At the LAK on r2SCAN geometries level, an In atom (bonded to 5 O; to 6 O without the defect; 2.26 Å from the defect) at an O vacancy (charge 0; the missing O was bonded to 4 In; nearest metals In at 1.7 Å, In at 2.1 Å, In at 2.1 Å, In at 2.3 Å and Ga at 3.3 Å) in a-InGaZnO (In:Ga:Zn = 3:2:1) (remark: such values missed their lab check, which had only other elements; a learned potential made the glass) shows a quadrupole coupling C_Q of ¹¹⁵In of -189 MHz. According to rev-vdW-DF2, an ordered monolayer of the phosphonic acid C11H26NO3P (R-PO(OH)2 → RPO3H* + ½ H2, R = 11-aminoundecyl) on bare Ta(110) (3.72 molecules per nm², 2 per cell) (remark: not checked against measurements) has a reaction energy per molecule (from the uncoated surface and the gas, negative if favourable) of -4.00 eV, a reaction energy per area (from the uncoated surface and the gas, negative if favourable) of -14.9 eV/nm² and a work function of the uncoated surface of 5.02 eV. At the TASK on r2SCAN geometries level, the Ia-3 phase of In2O3 with tellurium incorporated at 3.12% of its indium sites (9.5×10²⁰ dopants per cm³) (neutral dopant in a periodic supercell, site coordinated by 6 O, undoped r2SCAN lattice parameters, site symmetry 3, without SOC) (remark: the same calculation in HSE06 missed its lab check; another form is close in energy, and other methods may prefer it) shows a Fermi level above the valence band edge of 3.847 eV, a rise of the absorption edge of 1.193 eV, an optical effective mass of the electrons of 0.433 m_e and a unscreened plasma energy of 1.74 eV. According to r2SCAN+rVV10, Hf/C co-substituted B1-Al0.67Sc0.33N (Hf on 8.33% of cation sites, C on 8.33% of anion sites) (relaxed lattice parameters and positions (zero stress), one Al28Sc16Hf4C4N44 SQS, no configurational averaging) has an effective coordination number of Al of 5.7, a mean bond length of Al of 2.088 Å, an effective coordination number of Sc of 5.9, a mean bond length of Sc of 2.184 Å, an effective coordination number of Hf of 5.9 and a mean bond length of Hf of 2.177 Å. At the LAK ΔSCF on r2SCAN geometries level, a Ga atom (neighbours O at 1.85, 1.87, 1.91, 1.97 and 2.10 Å; nearest metal Zn at 2.71 Å; 2.73 Å from the defect) at interstitial H (charge +1; as a hydroxyl; nearest metals Zn at 2.4 Å, Ga at 2.7 Å, Zn at 2.8 Å, Ga at 2.8 Å and Zn at 2.9 Å) in amorphous InGaZnO4 of low density (5.53 g/cm³) (remark: not checked against measurements; a learned potential made the glass; without the cell's charged background, about 0.2 eV higher per unit of positive charge) shows a core-level Ga 2p binding-energy shift (relative to its element's mean in the defect-free film) of 0.17 eV. According to LC-ωPBE-D3(BJ)/SMD//B3LYP-D4, the reaction in which H2O2 keeps its own O–O bond while splitting the Sn–O bond of Sn(OH)3–OSi(OH)3 (a cluster model of tin silicate) in water (explicit solvation by 3 further H2O, 1 mol dm⁻³ etchant, mechanism in which the metal first coordinates the new ligand) (remark: this method missed its lab check; includes the metal's uptake of water; the metal may hold too few waters; forms with a further bridge, which can be much lower, were left out) has a Gibbs energy of the product complex relative to the separated reactants (25 °C) of -12.6 kJ/mol. According to ωB97M-V/C-PCM//B3LYP-D4, Si-H bond oxidation by H2SO5 in water, with the Si(OSiH3)(SiH3)2-H cluster representing silicon's native oxide (extra explicit H2O: 3, etchant: 1 M and preassociated, oxidation: single-step) (remark: this method missed its lab check; the change with temperature is unreliable) has a log10 of the Eyring rate per bond in s⁻¹ (80 °C, 1 mol/L of preassociated etchant) of -7.9 and a log10 of the Eyring rate per bond in s⁻¹ (130 °C, 1 mol/L of preassociated etchant) of -6.4. According to rev-vdW-DF2 on r2SCAN+rVV10 geometries, one calcium atom on free-standing monolayer 1H-MoSe2 with oxygen in place of one selenium of the upper face (remark: not checked against measurements; assumes that the spin changes freely) has a barrier to pass through the sheet from where it lands (from above) of 4.11 eV, a barrier to pass through the sheet from where it lands (from below) of 3.24 eV and a barrier to pass through the sheet from its deepest site of 4.31 eV. At the DFT (r2SCAN) level, an O atom (bonded to 2 In and 1 Zn; 2.81 Å from the defect) at an O vacancy holding one H (charge +1; as H on metal; the missing O was bonded to 2 In and 1 Zn; nearest metals Zn at 1.9 Å, In at 2.2 Å, In at 2.5 Å, Zn at 3.2 Å and In at 3.2 Å) in amorphous In-Zn mixed oxide with a molar In-to-Zn ratio of 5:1 (remark: not checked against measurements; a learned potential made the glass; without the cell's charged background, about 0.2 eV higher per unit of positive charge; with the core hole its sign may differ) shows an initial-state O 1s binding-energy shift (relative to its element's mean in the defect-free film) of 0.00 eV and an initial-state O 1s binding-energy shift (relative to the same atom without the defect) of 0.18 eV. According to rev-vdW-DF2, solid V(C13H19)2 (C13H19 has SMILES C=C(C)[CH-]C1=CCC2CC1C2(C)C) (crystallizing as discrete molecules in P212121, with Z = 8 for the primitive cell) (remark: this method missed its lab check on differences between like compounds; this functional's sublimation energies depend on the pseudopotentials) has a static sublimation energy (no vibrations) of 136.6 kJ/mol, a sublimation enthalpy at 298 K (estimated as the static energy minus 2RT) of 131.6 kJ/mol, an energy to separate the crystal into unrelaxed molecules of 140.6 kJ/mol and an energy change of a free molecule on relaxing from its shape in the crystal of -4.0 kJ/mol. At the r2SCAN+rVV10 level, octafluorocyclobutane adsorbed on hydroxylated bixbyite In2O3(111), with 3.4 bridging OH per nm² (coverage 0.56 per nm², intact) shows a shortest nonbonded distance from adsorbate F to surface In of 3.26 Å and a largest change in C-F bond length on adsorption of 0.010 Å. According to DFT (r2SCAN), an O atom (bonded to 1 In and 3 Zn; 3.08 Å from the defect) at an O vacancy (charge +2; the missing O was bonded to 4 Zn; nearest metals Zn at 2.1 Å, Zn at 2.4 Å, Zn at 2.5 Å, Zn at 3.1 Å and Zn at 3.2 Å) in amorphous In-Zn oxide (In:Zn = 1:5) (remark: such values missed their lab check; a learned potential made the glass; includes a lasting rearrangement of the glass) has a quadrupole coupling C_Q of ¹⁷O of 4.02 MHz and a field-gradient asymmetry η of 0.71.